Relaxed structures from a DFT study of the N vacancy at the threading edge (a-type) dislocation in GaN (P63mc)

They can include metastable forms and reference structures, such as a clean host or a free molecule. Learned potentials proposed many of the starting structures, and made any amorphous part.

The defect in the dipole's cell (Ga340N339, charge -3), relaxed in r2SCAN:
679
Lattice="27.1075 0 -0.0001 1.6682 27.6389 -0.0003 0 0 10.3674" pbc="T T T"
Ga 19.432 0.139 0.009
Ga 22.764 0.139 0.006
Ga 16.057 0.314 0.01
Ga 26.164 0.319 0.006
Ga 2.444 0.496 0.007
Ga 12.643 0.565 0.006
Ga 5.829 0.669 0.019
Ga 9.222 0.798 0.008
Ga 17.835 2.931 0.003
Ga 21.116 2.87 0.004
Ga 24.402 2.913 0.002
Ga 0.631 3.06 0
Ga 14.497 3.099 0.001
Ga 11.074 3.359 0.005
Ga 7.415 3.523 0.036
Ga 19.555 5.642 0.001
Ga 22.749 5.627 0.001
Ga 21.186 8.402 0.002
Ga 24.289 8.421 0.002
Ga 18.099 8.473 0.002
Ga 27.38 8.529 0
Ga 15.059 8.633 0
Ga 19.675 11.224 0
Ga 22.727 11.185 0
Ga 25.774 11.265 0
Ga 16.661 11.38 0
Ga 12.23 14.544 0.001
Ga 1.539 17.127 0
Ga 4.574 17.3 0.003
Ga 13.777 17.284 0.004
Ga 7.644 17.388 0.003
Ga 10.722 17.383 0.004
Ga 2.945 20.013 0.006
Ga 15.409 20.016 0.009
Ga 6.063 20.131 0.006
Ga 12.317 20.135 0.008
Ga 9.195 20.174 0.007
Ga 17.29 22.65 0.009
Ga 28.236 22.668 0.001
Ga 4.364 22.81 0.006
Ga 14.045 22.838 0.007
Ga 7.602 22.912 0.007
Ga 10.823 22.923 0.007
Ga 22.754 24.953 0.018
Ga 19.316 25.131 0.02
Ga 26.26 25.225 0.009
Ga 2.546 25.409 0.008
Ga 15.887 25.43 0.01
Ga 5.894 25.559 0.009
Ga 12.525 25.629 0.007
Ga 9.225 25.67 0.007
Ga 10.279 6.421 0.082
Ga 20.624 22.161 0.102
N 5.2 6.048 1.925
N 10.194 6.336 1.898
N 21.185 8.41 1.948
N 24.281 8.43 1.947
N 18.104 8.486 1.947
N 27.363 8.546 1.944
N 3.287 8.748 1.929
N 15.067 8.655 1.942
N 6.247 9.005 1.907
N 12.122 8.951 1.915
N 9.121 9.126 1.893
N 19.683 11.236 1.938
N 22.726 11.195 1.938
N 25.763 11.283 1.939
N 16.675 11.401 1.94
N 1.664 11.472 1.937
N 13.709 11.649 1.934
N 4.646 11.706 1.928
N 10.703 11.837 1.923
N 7.649 11.877 1.911
N 21.207 13.966 1.92
N 24.221 14.015 1.928
N 18.214 14.137 1.932
N 27.212 14.203 1.936
N 3.093 14.427 1.937
N 15.247 14.382 1.939
N 6.116 14.594 1.933
N 9.183 14.64 1.934
N 12.239 14.563 1.938
N 22.69 16.728 1.905
N 19.741 16.836 1.911
N 25.649 16.915 1.924
N 16.797 17.121 1.934
N 1.526 17.152 1.939
N 4.563 17.319 1.943
N 13.785 17.302 1.944
N 7.641 17.404 1.944
N 10.726 17.399 1.945
N 23.909 19.579 1.908
N 18.553 19.811 1.936
N 26.939 19.851 1.939
N 2.929 20.02 1.948
N 24.974 22.47 1.945
N 19.437 0.128 1.979
N 22.766 0.12 1.976
N 16.051 0.3 1.974
N 26.162 0.283 1.968
N 2.441 0.454 1.967
N 12.647 0.526 1.971
N 5.84 0.658 1.979
N 9.228 0.764 1.98
N 17.837 2.918 1.969
N 21.116 2.86 1.967
N 24.397 2.895 1.966
N 0.624 3.029 1.963
N 14.499 3.08 1.967
N 3.991 3.199 1.963
N 11.087 3.318 1.972
N 7.465 3.501 1.984
N 19.557 5.643 1.958
N 22.744 5.625 1.958
N 16.375 5.744 1.956
N 25.942 5.689 1.955
N 2.042 5.834 1.951
N 13.204 5.929 1.953
N 15.449 20.016 1.952
N 6.057 20.135 1.952
N 12.33 20.138 1.954
N 9.196 20.177 1.954
N 20.607 22.359 2.01
N 17.308 22.629 1.969
N 28.23 22.653 1.955
N 4.361 22.797 1.959
N 14.052 22.823 1.965
N 7.599 22.9 1.962
N 10.824 22.912 1.963
N 22.777 24.951 1.995
N 19.289 25.164 1.983
N 26.265 25.19 1.972
N 2.547 25.375 1.966
N 15.882 25.4 1.973
N 5.896 25.539 1.968
N 9.22 25.647 1.971
N 12.525 25.604 1.972
Ga 22.397 18.558 2.51
Ga 20.015 18.701 2.508
Ga 19.463 1.982 2.599
Ga 22.761 1.977 2.597
Ga 16.123 2.138 2.597
Ga 26.105 2.12 2.597
Ga 2.366 2.291 2.596
Ga 12.725 2.367 2.596
Ga 5.794 2.544 2.605
Ga 9.215 2.673 2.596
Ga 21.144 4.706 2.597
Ga 24.365 4.741 2.595
Ga 17.93 4.764 2.596
Ga 0.5 4.867 2.593
Ga 14.708 4.917 2.592
Ga 3.752 5.035 2.592
Ga 11.445 5.152 2.583
Ga 7.13 5.51 2.624
Ga 19.619 7.484 2.596
Ga 22.741 7.465 2.596
Ga 25.865 7.528 2.594
Ga 16.522 7.585 2.594
Ga 1.859 7.663 2.589
Ga 4.893 7.846 2.564
Ga 13.466 7.767 2.582
Ga 7.749 7.87 2.594
Ga 10.532 8.066 2.563
Ga 21.193 10.243 2.592
Ga 18.131 10.321 2.593
Ga 24.271 10.262 2.592
Ga 27.329 10.377 2.59
Ga 15.11 10.494 2.589
Ga 3.24 10.566 2.583
Ga 6.213 10.777 2.574
Ga 12.14 10.752 2.584
Ga 9.15 10.892 2.566
Ga 22.724 13.017 2.585
Ga 19.668 13.062 2.585
Ga 25.766 13.109 2.587
Ga 16.663 13.238 2.588
Ga 1.667 13.299 2.588
Ga 4.656 13.515 2.586
Ga 13.69 13.473 2.59
Ga 10.688 13.639 2.587
Ga 7.66 13.662 2.585
Ga 21.185 15.777 2.561
Ga 24.208 15.834 2.576
Ga 18.202 15.975 2.575
Ga 27.207 16.029 2.588
Ga 15.242 16.22 2.591
Ga 3.093 16.252 2.591
Ga 6.124 16.406 2.592
Ga 12.231 16.386 2.594
Ga 9.182 16.453 2.593
Ga 25.517 18.717 2.578
Ga 1.436 18.98 2.589
Ga 16.943 18.956 2.583
Ga 4.524 19.144 2.593
Ga 13.857 19.134 2.593
Ga 7.637 19.229 2.595
Ga 10.753 19.226 2.596
Ga 18.925 21.637 2.568
Ga 26.695 21.668 2.592
Ga 2.786 21.845 2.594
Ga 15.636 21.847 2.59
Ga 6.006 21.967 2.595
Ga 9.213 22.012 2.596
Ga 12.416 21.973 2.596
Ga 20.948 24.12 2.588
Ga 24.596 24.272 2.601
Ga 17.525 24.449 2.593
Ga 28.017 24.471 2.596
Ga 4.264 24.629 2.596
Ga 7.581 24.743 2.596
Ga 14.157 24.662 2.595
Ga 10.861 24.757 2.596
Ga 22.759 26.837 2.6
Ga 19.369 26.995 2.594
Ga 26.176 27.022 2.599
Ga 2.465 27.204 2.599
Ga 15.962 27.235 2.599
Ga 5.855 27.386 2.599
Ga 9.218 27.512 2.596
Ga 12.554 27.464 2.595
Ga 23.706 21.277 2.701
N 0.495 4.878 4.547
N 14.694 4.93 4.548
N 3.741 5.041 4.548
N 6.968 5.187 4.518
N 11.414 5.17 4.542
N 19.622 7.477 4.542
N 22.74 7.461 4.542
N 25.861 7.523 4.539
N 16.531 7.573 4.537
N 1.847 7.657 4.529
N 4.878 7.825 4.505
N 13.492 7.753 4.523
N 7.809 8.078 4.509
N 10.587 8.091 4.478
N 21.19 10.229 4.534
N 24.271 10.249 4.533
N 18.126 10.303 4.534
N 27.331 10.36 4.53
N 3.239 10.548 4.523
N 15.108 10.473 4.531
N 12.148 10.744 4.517
N 6.206 10.807 4.504
N 9.189 10.972 4.483
N 19.657 13.04 4.523
N 22.725 12.998 4.522
N 25.782 13.082 4.525
N 16.646 13.211 4.528
N 1.681 13.277 4.528
N 4.663 13.511 4.523
N 13.679 13.455 4.529
N 7.665 13.672 4.517
N 10.695 13.653 4.519
N 21.181 15.754 4.498
N 24.248 15.786 4.506
N 18.17 15.936 4.513
N 27.231 16.002 4.525
N 3.107 16.238 4.532
N 15.222 16.194 4.532
N 6.131 16.401 4.531
N 9.182 16.449 4.532
N 12.223 16.378 4.533
N 22.681 18.453 4.46
N 19.762 18.638 4.483
N 25.606 18.699 4.502
N 16.858 18.938 4.524
N 1.467 18.967 4.533
N 4.535 19.138 4.539
N 13.827 19.122 4.539
N 7.639 19.225 4.542
N 10.745 19.22 4.542
N 23.523 21.323 4.542
N 18.854 21.627 4.542
N 26.666 21.671 4.547
N 2.778 21.847 4.55
N 19.463 2.008 4.563
N 22.762 1.999 4.561
N 26.097 2.144 4.555
N 16.124 2.172 4.56
N 2.342 2.308 4.555
N 12.73 2.406 4.562
N 5.731 2.463 4.563
N 9.243 2.668 4.575
N 21.144 4.715 4.552
N 17.927 4.774 4.552
N 24.363 4.751 4.55
N 15.621 21.85 4.553
N 6.004 21.97 4.552
N 9.213 22.013 4.552
N 12.413 21.974 4.553
N 20.963 24.239 4.569
N 24.59 24.298 4.568
N 17.52 24.491 4.567
N 28.007 24.49 4.559
N 4.253 24.638 4.557
N 14.156 24.681 4.562
N 7.581 24.751 4.56
N 10.863 24.764 4.559
N 22.762 26.872 4.576
N 19.367 27.052 4.565
N 26.173 27.053 4.562
N 2.454 27.228 4.559
N 15.961 27.273 4.565
N 5.832 27.378 4.561
N 9.223 27.513 4.566
N 12.558 27.48 4.566
Ga 5.389 6.029 5.119
Ga 6.306 8.945 5.113
Ga 9.137 9.169 5.113
Ga 24.034 19.584 5.142
Ga 22.767 0.149 5.191
Ga 19.432 0.157 5.194
Ga 16.042 0.341 5.195
Ga 26.163 0.318 5.19
Ga 2.443 0.493 5.189
Ga 12.637 0.572 5.189
Ga 5.825 0.66 5.182
Ga 9.221 0.794 5.185
Ga 17.831 2.938 5.187
Ga 21.117 2.875 5.188
Ga 24.404 2.916 5.186
Ga 0.633 3.059 5.182
Ga 14.486 3.111 5.185
Ga 4.003 3.24 5.17
Ga 11.053 3.365 5.183
Ga 7.396 3.507 5.16
Ga 19.552 5.644 5.186
Ga 22.749 5.628 5.186
Ga 16.353 5.746 5.183
Ga 25.961 5.694 5.182
Ga 2.091 5.838 5.169
Ga 13.15 5.946 5.175
Ga 10.105 6.431 5.242
Ga 21.186 8.401 5.186
Ga 24.29 8.421 5.185
Ga 18.099 8.472 5.186
Ga 27.384 8.527 5.18
Ga 15.058 8.633 5.181
Ga 3.334 8.703 5.168
Ga 12.116 8.926 5.175
Ga 19.675 11.222 5.183
Ga 22.728 11.182 5.183
Ga 25.778 11.26 5.183
Ga 1.686 11.437 5.178
Ga 16.661 11.379 5.182
Ga 13.695 11.622 5.18
Ga 4.665 11.671 5.165
Ga 7.656 11.85 5.16
Ga 10.708 11.836 5.168
Ga 21.2 13.959 5.176
Ga 24.234 13.985 5.179
Ga 18.198 14.116 5.178
Ga 27.232 14.172 5.179
Ga 3.111 14.399 5.179
Ga 15.23 14.357 5.181
Ga 6.125 14.571 5.178
Ga 9.182 14.622 5.178
Ga 12.233 14.55 5.182
Ga 22.709 16.678 5.157
Ga 19.724 16.812 5.156
Ga 25.667 16.89 5.174
Ga 1.541 17.129 5.182
Ga 16.783 17.102 5.18
Ga 4.574 17.302 5.185
Ga 13.777 17.287 5.187
Ga 7.644 17.39 5.185
Ga 10.723 17.386 5.187
Ga 18.44 19.815 5.184
Ga 26.979 19.843 5.178
Ga 2.942 20.013 5.186
Ga 15.413 20.013 5.187
Ga 6.062 20.131 5.188
Ga 12.32 20.134 5.189
Ga 9.196 20.174 5.189
Ga 24.913 22.464 5.168
Ga 17.292 22.659 5.2
Ga 28.212 22.663 5.182
Ga 4.356 22.808 5.188
Ga 14.054 22.838 5.191
Ga 7.601 22.911 5.189
Ga 10.827 22.922 5.19
Ga 22.763 24.993 5.21
Ga 19.273 25.231 5.218
Ga 26.254 25.222 5.194
Ga 2.542 25.405 5.191
Ga 15.881 25.436 5.195
Ga 5.891 25.555 5.189
Ga 12.525 25.628 5.189
Ga 9.225 25.667 5.189
Ga 20.386 22.554 5.305
Ga 21.278 19.278 5.358
N 9.201 9.227 7.042
N 24.399 2.896 7.15
N 0.629 3.033 7.145
N 3.999 3.201 7.144
N 7.437 3.41 7.146
N 19.552 5.643 7.143
N 22.746 5.625 7.142
N 16.355 5.745 7.141
N 25.956 5.689 7.14
N 2.082 5.838 7.132
N 13.147 5.94 7.133
N 5.329 6.053 7.106
N 9.998 6.33 7.103
N 21.185 8.409 7.132
N 24.284 8.429 7.131
N 18.102 8.485 7.131
N 27.372 8.541 7.127
N 3.309 8.733 7.112
N 15.062 8.653 7.126
N 12.114 8.938 7.102
N 6.216 9.042 7.054
N 19.684 11.237 7.122
N 22.726 11.194 7.121
N 25.766 11.276 7.122
N 16.676 11.399 7.123
N 1.666 11.462 7.119
N 13.711 11.643 7.117
N 4.631 11.717 7.104
N 7.653 11.89 7.096
N 10.731 11.868 7.101
N 21.207 13.973 7.106
N 24.229 13.998 7.111
N 18.213 14.134 7.114
N 27.219 14.189 7.118
N 3.091 14.427 7.119
N 15.246 14.377 7.122
N 6.113 14.598 7.116
N 9.187 14.646 7.116
N 12.248 14.573 7.12
N 22.713 16.691 7.08
N 19.736 16.833 7.086
N 25.673 16.893 7.108
N 1.536 17.149 7.123
N 16.788 17.118 7.12
N 4.568 17.32 7.126
N 13.782 17.305 7.128
N 7.642 17.405 7.127
N 10.725 17.401 7.128
N 24.098 19.541 7.058
N 18.404 19.836 7.109
N 27.011 19.858 7.121
N 2.956 20.023 7.129
N 15.39 20.028 7.129
N 6.064 20.136 7.134
N 12.31 20.142 7.135
N 9.192 20.179 7.136
N 20.477 22.443 7.125
N 24.998 22.475 7.112
N 17.275 22.645 7.144
N 28.242 22.66 7.133
N 4.365 22.797 7.14
N 14.039 22.83 7.145
N 7.599 22.899 7.144
N 10.819 22.913 7.145
N 2.548 25.377 7.149
N 5.892 25.528 7.149
N 19.435 0.132 7.163
N 22.766 0.122 7.161
N 16.045 0.312 7.16
N 26.162 0.286 7.152
N 2.442 0.456 7.15
N 12.64 0.534 7.155
N 5.83 0.617 7.152
N 9.225 0.754 7.162
N 17.833 2.922 7.152
N 21.116 2.862 7.151
N 14.487 3.088 7.151
N 11.065 3.322 7.152
N 21.291 19.553 7.154
N 22.775 24.949 7.183
N 19.276 25.192 7.178
N 26.265 25.191 7.157
N 15.874 25.41 7.156
N 9.22 25.64 7.153
N 12.522 25.605 7.154
Ga 11.37 5.172 7.734
Ga 10.521 8.053 7.73
Ga 19.462 1.986 7.784
Ga 22.761 1.978 7.782
Ga 16.117 2.147 7.783
Ga 26.106 2.122 7.781
Ga 2.362 2.291 7.781
Ga 5.747 2.448 7.798
Ga 12.716 2.377 7.781
Ga 9.232 2.644 7.789
Ga 21.143 4.707 7.781
Ga 24.371 4.742 7.779
Ga 17.921 4.767 7.778
Ga 0.517 4.869 7.777
Ga 14.676 4.926 7.768
Ga 3.769 5.037 7.772
Ga 19.618 7.484 7.78
Ga 22.742 7.465 7.78
Ga 25.869 7.528 7.779
Ga 16.519 7.585 7.779
Ga 1.867 7.666 7.776
Ga 13.463 7.767 7.771
Ga 4.909 7.856 7.769
Ga 21.193 10.242 7.777
Ga 18.132 10.321 7.777
Ga 24.27 10.26 7.777
Ga 27.33 10.372 7.776
Ga 15.112 10.493 7.774
Ga 3.239 10.56 7.767
Ga 12.143 10.748 7.765
Ga 6.189 10.84 7.763
Ga 9.189 10.978 7.769
Ga 22.723 13.015 7.77
Ga 19.669 13.062 7.77
Ga 25.773 13.098 7.774
Ga 16.662 13.234 7.773
Ga 1.672 13.29 7.772
Ga 4.651 13.526 7.772
Ga 13.69 13.47 7.773
Ga 7.66 13.68 7.77
Ga 10.7 13.662 7.775
Ga 21.186 15.784 7.757
Ga 24.234 15.805 7.769
Ga 18.194 15.964 7.768
Ga 27.227 16.011 7.771
Ga 15.234 16.212 7.775
Ga 3.101 16.251 7.775
Ga 6.126 16.409 7.777
Ga 12.231 16.39 7.779
Ga 9.183 16.457 7.778
Ga 22.682 18.475 7.761
Ga 19.761 18.659 7.758
Ga 25.635 18.697 7.776
Ga 1.481 18.979 7.777
Ga 16.849 18.959 7.779
Ga 4.539 19.145 7.779
Ga 13.824 19.136 7.782
Ga 7.639 19.23 7.779
Ga 10.743 19.227 7.781
Ga 18.864 21.625 7.783
Ga 26.719 21.669 7.775
Ga 2.794 21.845 7.775
Ga 15.614 21.852 7.779
Ga 6.008 21.967 7.778
Ga 9.212 22.012 7.779
Ga 12.408 21.975 7.779
Ga 20.945 24.128 7.829
Ga 24.6 24.263 7.79
Ga 17.516 24.457 7.784
Ga 28.02 24.473 7.78
Ga 4.262 24.624 7.78
Ga 7.58 24.74 7.78
Ga 14.154 24.665 7.781
Ga 10.861 24.755 7.78
Ga 22.758 26.837 7.788
Ga 19.363 27.01 7.797
Ga 26.176 27.023 7.783
Ga 2.464 27.205 7.783
Ga 15.957 27.242 7.784
Ga 5.842 27.364 7.785
Ga 9.22 27.497 7.782
Ga 12.555 27.461 7.78
Ga 6.859 5.115 7.866
Ga 7.761 8.378 7.855
Ga 23.801 21.211 7.855
N 7.763 8.095 9.642
N 10.579 8.088 9.644
N 19.464 1.997 9.748
N 22.761 1.993 9.745
N 26.097 2.144 9.739
N 16.133 2.155 9.745
N 2.343 2.31 9.738
N 12.739 2.397 9.745
N 21.145 4.711 9.735
N 24.363 4.749 9.733
N 17.933 4.769 9.733
N 0.494 4.878 9.726
N 14.713 4.919 9.723
N 3.735 5.042 9.713
N 11.468 5.144 9.688
N 6.929 5.197 9.688
N 19.622 7.476 9.725
N 22.739 7.46 9.725
N 25.859 7.524 9.722
N 16.531 7.571 9.721
N 1.843 7.657 9.713
N 13.491 7.749 9.711
N 4.867 7.834 9.688
N 21.19 10.229 9.718
N 24.27 10.25 9.717
N 18.126 10.303 9.717
N 27.328 10.363 9.715
N 15.107 10.472 9.715
N 3.237 10.551 9.705
N 12.145 10.743 9.696
N 6.2 10.803 9.688
N 9.182 10.938 9.685
N 19.658 13.041 9.706
N 22.724 13.001 9.706
N 25.775 13.091 9.711
N 16.648 13.212 9.713
N 1.679 13.278 9.712
N 4.662 13.51 9.707
N 13.677 13.452 9.711
N 10.691 13.642 9.706
N 7.666 13.665 9.7
N 21.18 15.76 9.682
N 24.222 15.809 9.698
N 18.183 15.94 9.702
N 27.229 15.999 9.709
N 3.107 16.237 9.716
N 15.221 16.188 9.715
N 6.131 16.398 9.716
N 9.181 16.446 9.716
N 12.222 16.373 9.718
N 22.638 18.501 9.676
N 19.764 18.625 9.677
N 25.607 18.694 9.709
N 16.842 18.928 9.722
N 1.471 18.965 9.722
N 4.538 19.137 9.726
N 13.821 19.12 9.728
N 7.639 19.224 9.727
N 10.742 19.218 9.728
N 23.672 21.31 9.673
N 18.769 21.621 9.731
N 26.712 21.676 9.73
N 2.794 21.848 9.733
N 15.595 21.851 9.739
N 6.008 21.97 9.735
N 9.211 22.013 9.736
N 12.404 21.974 9.737
N 28.015 24.494 9.743
N 4.257 24.64 9.742
N 14.153 24.683 9.747
N 7.582 24.753 9.743
N 10.862 24.766 9.744
N 26.176 27.055 9.745
N 2.456 27.231 9.742
N 15.964 27.268 9.749
N 5.836 27.384 9.747
N 9.223 27.518 9.75
N 5.736 2.473 9.754
N 9.252 2.678 9.761
N 20.989 24.101 9.793
N 24.607 24.295 9.754
N 17.516 24.485 9.752
N 22.761 26.851 9.761
N 19.381 27.003 9.762
N 12.558 27.482 9.751
Ga 21.266 19.802 10.061
Ga 3.998 3.244 10.366
Ga 16.364 5.743 10.365
Ga 25.959 5.694 10.365
Ga 2.085 5.838 10.362
Ga 13.189 5.932 10.362
Ga 5.338 6.047 10.365
Ga 3.319 8.71 10.361
Ga 6.272 8.949 10.365
Ga 12.114 8.93 10.357
Ga 9.132 9.122 10.357
Ga 1.684 11.44 10.364
Ga 13.692 11.621 10.364
Ga 4.662 11.672 10.363
Ga 7.654 11.843 10.353
Ga 10.701 11.823 10.364
Ga 21.2 13.967 10.357
Ga 24.224 14.002 10.364
Ga 18.202 14.123 10.363
Ga 27.23 14.172 10.366
Ga 3.11 14.398 10.366
Ga 15.23 14.354 10.366
Ga 6.126 14.567 10.365
Ga 9.181 14.618 10.365
Ga 22.674 16.73 10.361
Ga 19.745 16.844 10.356
Ga 25.662 16.884 10.361
Ga 16.786 17.094 10.363
Ga 24.028 19.587 10.352
Ga 18.441 19.81 10.363
Ga 26.981 19.846 10.364
Ga 24.968 22.468 10.35
